{"formula": "Hf3ZrN4", "sg": "P4/mmm", "case": "neutral Zr vacancy, 32-atom cell, from the pure elements", "xc": "DFT-PBEsol", "remark": "doubtful: it includes the strain energy of another functional's geometry", "formation enthalpy [eV]": 2.98}
{"formula": "Al12P10SbAs", "sg": "#38", "xc": "r²SCAN+rVV10", "electron effective mass [m₀]": 0.30}
{"formula": "Bi2Sb2Se3Te3", "case": "two-dimensional crystal", "xc": "DFT-PBEsol", "remark": "doubtful", "ionisation energy [eV]": 5.62}
{"formula": "zirconium titanium silicide (ZrTiSi4)", "sg": "#38", "case": "(010) surface, 7.2 Å thick layer", "xc": "DFT-PBEsol", "⟨d_NN⟩ [Å]": 2.491, "distance between the top and bottom atomic planes of the slab [Å]": 5.937, "shortest interatomic distance [Å]": 2.377}
{"formula": "BaSrTi2O6 (BST50)", "sg": "#99", "case": "P substituting for O (site 2 of 4), 1/24 substitution", "xc": "DFT-PBEsol", "remark": "doubtful: it includes the strain energy of another functional's geometry", "substitution energy E_sub [eV]": 8.00}
{"formula": "Pt2GeSi", "sg": "Pmma", "xc": "DFT-PBEsol", "cell volume per atom [Å³ per atom]": 15.1}
{"formula": "antifluorite dipotassium oxide (110)", "case": "11.2 Å thick layer", "xc": "r²SCAN+D3(BJ)-ATM", "ionisation energy [eV]": 2.52}
{"formula": "Si2CGe (010)", "sg": "#8", "case": "8.5 Å thick layer", "xc": "PET-MAD-S 1.6 (machine-learned potential)", "specific surface energy [J m⁻²]": 1.14}
{"formula": "TaCu", "sg": "R-3m", "case": "(11-20) surface, 5.5 Å film", "xc": "WC", "remark": "doubtful: it includes the strain energy of another functional's geometry", "specific surface energy [J m⁻²]": 2.11}
{"formula": "Sn4S7Se", "sg": "#8", "case": "two-dimensional crystal, 1 layer thick", "xc": "HSE06@PBE", "remark": "doubtful", "ionisation energy [eV]": 6.91}
{"formula": "BiS2 (bismuth disulfide)", "sg": "#12", "xc": "TPSS", "remark": "doubtful: it includes the strain energy of another functional's geometry", "formation energy from the elements [eV/atom]": -0.31}
{"formula": "barium strontium zirconium oxide (Ba2SrZr3O9)", "sg": "#164", "xc": "MACE-MPA-0 (machine-learned potential)", "bulk modulus B_0 [GPa]": 152}